DFT results

[r2SCAN+rVV10] Nd-doped, O-deficient tetragonal HfO2 (P42/nmc) with Nd on 6.25% of cation sites and compensating vacancies on 1.56% of O sites, in-plane lattice fixed to the polar phase's (001) plane at 0% biaxial strain, most stable orientation of this phase, one Hf30Nd2O63 special quasirandom structure (remark: the tetragonal cell is distorted, and is tetragonal only on average): mean Bader charge of Nd = 2.22 e, mean Bader charge of Hf = 2.73 e, mean Bader charge of O = -1.37 e